First-principles data

Calculations on Mg3MoO6 (R-3) with LDA yield a calculated largest gap near EF of 2.524 eV and a calculated electronic gap between occupied and empty levels of 2.524 eV.
Calculations on MgVO3(110) (Cmcm) (d_slab = 14.0 Å) with GGA-PBEsol yield an E_vac − E_CBM of 3.45 eV.
Calculations on HfRhNiZn (I-4m2) with MACE-MPA-0 (machine-learned potential) yield an average volume per atom of 14.8 Å3/atom.
With r²SCAN, we obtain for the Ta_Te defect in Na2SiTeO6 (R3) (sublattice concentration 1/4) (remark: doubtful: two programs disagree under PBEsol) a substitutional energy of -4.46 eV.
Calculations on a (001)-oriented slab of RhAsTe (around 12 Å in thickness) with HLE17 yield an E_vac − E_VBM of 5.77 eV.
With r²SCAN, we obtain for the V_Mo^0 defect (next to 9 Mo and 5 Ta) in TaMo (P4mm) (24-atom host supercell, Ta-rich regime) a ΔEf of 3.84 eV.
Calculations on Fe2Co (P-3m1) with MACE-MPA-0 (machine-learned potential) yield an average volume per atom of 11.7 Å3/atom.
With LDA, we obtain for TaSn2 (P6422) (remark: doubtful: it includes the strain energy of another functional's geometry) an E_form of 0.01 eV atom⁻¹.
With r2SCAN+SOC, we obtain for SrCo2Ga2 (I4/mmm) an average DOS within approximately ±0.2 eV of the Fermi level of 0.355 states/eV per atom.
With r²SCAN, we obtain for the O_N defect (next to 4 Ge) in HfGe5N8 (R-3m) (sublattice concentration 1/16) a substitutional energy of -1.41 eV.
Calculations on A15 Ti3Ir with GGA-PBEsol yield an average DOS within approximately ±0.4 eV of the Fermi level of 1.306 states/eV per atom.
With r2SCAN+rVV10, we obtain for NaMg2AlS4(100) (I-42m) (d_slab = 6.0 Å) an E_vac − E_CBM of 3.45 eV.
With EV93, we obtain for Hf substituting for Lu in Lu3Al5O12 (Ia-3d) (1 in 12) a total magnetic moment per cell of 0.995 Bohr magnetons and a maximum spin magnetic moment on a single atom of 0.564 Bohr magnetons.
With r²SCAN, we obtain for CaCuIn(10-10) (P-62m) (d_slab = 19.1 Å) a γ_surf of 0.94 J m⁻².
With r2SCAN+rVV10, we obtain for the V_Ti^0 defect (15-fold site) in Ti3Fe (Cmcm) (24-atom supercell) an average DOS within approximately ±0.4 eV of the Fermi level of 1.134 states/eV per atom.
Calculations on the (10-10) surface of silver aluminate (AgAlO2) (P63/mmc) (d_slab = 5.0 Å) with HISS yield an E_vac − E_VBM of 6.16 eV.
Calculations on the V_Al^0 defect (site 2 of 4) in In2Al4N5As (P3m1) (48-atom supercell) with LDA yield a calculated electronic gap between occupied and empty levels of 0.000 eV.
With r²SCAN, we obtain for BaPt2In (P63/mmc) an average volume per atom of 26.0 Å3/atom.
With mBEEF, we obtain for the (100) surface of B5N4P (I-4) (9.0 Å film) an E_vac − E_VBM of 5.52 eV.
With r2SCAN+D3(BJ), we obtain for the B_Te defect (site 3 of 3) in α-arsenic telluride (sublattice concentration 1/18) an a of 14.64 Å, a lattice constant b of 3.934 Å, a c of 10.02 Å, a mean distance between the dopant and its 3 nearest neighbours of 2.065 Å and a lattice volume change on a per-atom basis of -1.498 %.
With r²SCAN, we obtain for Nb2VRu6Zn3 (Immm) a V–neighbour distance averaged over the 8 closest atoms of 2.579 Å.
With optPBE-vdW, we obtain for Sr3Au2Ge2(001) (C2/m) (d_slab = 21.7 Å) an average DOS within approximately ±0.2 eV of the Fermi level of 0.726 states/eV per atom.
Calculations on Al4B4N7P (Pm) with HSE (remark: doubtful: it includes the strain energy of another functional's geometry) yield an E_form of -0.80 eV atom⁻¹.
With GGA-PBEsol, we obtain for the Ru_Ir defect in Mg2IrInO6 (R3) (sublattice concentration 1/4) (remark: not the ground state) a substitutional energy of -0.83 eV.